compound & space group & method & result \\
\hline
RhPd2Cu9 & P4/mmm & r2SCAN meta-GGA & Rh 4d partial density of states at the Fermi level per eV per Rh atom 1.33; Pd 4d partial density of states at the Fermi level per eV per Pd atom 0.21; Cu 3d partial density of states at the Fermi level per eV per Cu atom 0.23 \\
HoTaO4 & P2/c & r2SCAN meta-GGA & principal EFG component Vzz at the Ta site -30.2 ×10²¹ V/m²; tantalum electric field gradient (EFG) asymmetry parameter 0.21; Ta quadrupolar coupling magnitude 2318 MHz; highest zero-field quadrupole resonance frequency of the Ta nuclei 495 MHz \\
CsCeSnS4 & P2_1/m & r2SCAN+rVV10 & E_f -1.46 eV atom⁻¹ \\
Ba2CmWO6 & C2/m & r2SCAN+U & M_tot 0.00 μB per formula unit \\
AuGa & I4/mcm & r2SCAN meta-GGA & optical reflectivity R at 450 nm 62 %; optical reflectivity R at 550 nm 59 %; optical reflectivity R at 633 nm 52 %; optical reflectivity R at 650 nm 51 % \\
SrPbCl4 & I4_1/amd & HSE06 hybrid DFT & calculated lowest direct bandgap 5.37 eV; calculated band gap with SOC 4.30 eV; calculated lowest direct bandgap including spin-orbit interaction 4.69 eV \\
SmCoGa5 & P4/mmm & r2SCAN meta-GGA & unscreened Drude plasma frequency ħω_p 4.76 eV; unscreened plasma energy (minimum over polarisation directions) 3.55 eV; lowest plasmon energy 14.80 eV; solar absorptance of an opaque sample 41 %; visible transmittance T_vis at a film thickness of 10 nm 16 %; width of the hyperbolic frequency range 0.00 eV \\
LaCu2Ga & P6_3/mmc & r2SCAN meta-GGA & width of the hyperbolic frequency range 0.00 eV; mean ε2 over 800–2500 nm (interband only, no Drude term) 31 \\
Rb2InNpO6 & Fm-3m & r2SCAN meta-GGA & principal EFG component Vzz at the Rb site 0.00 ×10²¹ V/m²; principal EFG component Vzz at the In site 0.00 ×10²¹ V/m²; principal EFG component Vzz at the Np site 0.00 ×10²¹ V/m²; principal EFG component Vzz at the O site 6.94 ×10²¹ V/m²; oxygen electric field gradient (EFG) asymmetry parameter 0.00; O quadrupolar coupling magnitude 4.30 MHz \\
TlHgInCl4 & C2/m & r2SCAN+rVV10 & E_f -1.06 eV atom⁻¹ \\
CdPt3O6 & Cmmm & r2SCAN shifted to the HSE06 gap & refractive index at 589 nm for light polarized along a 3.22; nb(589 nm) 3.27; c-axis refractive index at 589 nm 2.57 \\
La4RuZn2 & C2/m & r2SCAN meta-GGA & imaginary part of the interband dielectric function at 0.5 eV 85; imaginary part of the interband dielectric function at 0.75 eV 59; imaginary part of the interband dielectric function at 1 eV 44; imaginary part of the interband dielectric function at 1.25 eV 32; imaginary part of the interband dielectric function at 1.5 eV 26; imaginary part of the interband dielectric function at 2 eV 18 \\
Nb8Co2PdSb4 & I-42m & r2SCAN meta-GGA & occupation n_5s per Sb atom 1.4; antimony 5s band centre (filled states only, Fermi level at zero) -10.52 eV; occupation n_5p per Sb atom 3.5; antimony 5p band centre (filled states only, Fermi level at zero) -3.91 eV \\
BaLu2S4 & Pnma & r2SCAN meta-GGA & hole eff. mass (a direction) 0.43 m0; hole effective mass along c 1.7 m0; hole effective mass along the b axis 2.2 m0 \\
BeSe & P42/mnm & r2SCAN meta-GGA & ab-plane effective electron mass 0.44 m0; electron effective mass along c 0.51 m0 \\
Ag5InF8 & I-4 & r2SCAN meta-GGA & CBM effective mass 0.43 m0 \\